First-principles data

NbP (F-43m) by WC (remark: doubtful: it includes the strain energy of another functional's geometry) → energy difference ΔE with respect to the I41md phase 1054 meV/atom
TaAs (F-43m) by PW91 (remark: doubtful: it includes the strain energy of another functional's geometry) → energy difference ΔE with respect to the I41md phase 1022 meV/atom
NbAs (P63mc, No. 186) by PW91 (remark: doubtful: it includes the strain energy of another functional's geometry) → energy difference ΔE with respect to the I41md phase 765.0 meV/atom